HfZrTiN<sub>3</sub> (space group P3m1), neutral point defect Hf<sub>Ti</sub>, 24-atom supercell, referenced to the pure elements by PBE (remark: doubtful: it includes the strain energy of another functional's geometry) → energy of formation -0.04 eV
Ba₂CoWO₆ (space group Fm3̄m, no. 225), Coᵢ[0], 30-atom supercell, referenced to the pure elements by r2SCAN+rVV10 (remark: doubtful: it includes the strain energy of another functional's geometry) → energy of formation 4.33 eV
Al<sub>2</sub>PAs (space group Cm), neutral point defect V<sub>Al</sub> (site 1 of 6), 48-atom supercell, referenced to the pure elements by LDA (remark: doubtful: it includes the strain energy of another functional's geometry) → energy of formation 4.94 eV
C (space group R-3m), neutral C vacancy (site 2 of 2), 36-atom cell, from the pure elements by LDA (remark: doubtful: it includes the strain energy of another functional's geometry) → energy of formation 8.30 eV